Calculated properties

orthorhombic SnO [Pca2₁, no. 29] by r²SCAN+rVV10 → net magnetic moment μ 0.0 μ_B/atom